TiVN (P4/nmm, tetragonal); r2SCAN, quasi-harmonic to first order; mean linear thermal expansion at 300 K by r2SCAN: 5.9 10⁻⁶/K; mean linear thermal expansion from 300 to 1000 K by r2SCAN: 7.2 10⁻⁶/K; mean Grüneisen parameter at 300 K by r2SCAN: 1.42; thermal pressure coefficient at 300 K by r2SCAN: 4.19 MPa/K; thermal expansion along a at 300 K by r2SCAN: 4.7 10⁻⁶/K; thermal expansion along b at 300 K by r2SCAN: 4.7 10⁻⁶/K
ZnMn3O7 (R-3); DFT (r2SCAN) (remark: the magnetic order is undecided); largest atomic moment: 2.50 μB; magnetisation: 0.90 T; lead of parallel spins over the best other order: 0.0 meV per magnetic atom